Computed values

We ran optB88-vdW//rev-vdW-DF2 on CH3CCHC(CH3)O on the mixed cobalt/silicon-terminated CoSi (100) surface (remark: the same calculation in rev-vdW-DF2 missed its lab check) and found that its ΔE_f (vs. CH4(g), H2O(g), H2(g)) is 3.99 eV. We ran optB88-vdW on rev-vdW-DF2 geometries on an ordered monolayer of the phosphonic acid C12H11O3P (R-PO(OH)2 → RPO3H* + H*, R = biphenyl-4-yl, H* on a surface anion) on bare m-WO3(001) surface (remark: not checked against measurements; a small difference, which magnifies errors; at one density or more, protons moved, so the layer isn't quite the equation's product) and found that its incremental reaction energy per added molecule (1.84 → 3.69 nm⁻², negative if exothermic) is -3.2 eV.